First-principles data

compound, symmetry, case, method, d_max from Be to its first coordination shell [Å], out-of-plane strain ε_⊥ for the (001) orientation [%]
Be4SO3, Amm2, +1% biaxial strain in the (001) plane, DFT (r2SCAN), 1.806, -0.534